DFT results

Task: estimate the r2SCAN meta-GGA result for Zn_Cu in CuAg in R-3m (1 in 16).
Answer: lattice constant a 2.775 Å, lattice constant c 13.19 Å, doped-site bond distance d_avg, averaged over the 12 nearest neighbours 2.772 Å and volume change per atom 0.433 %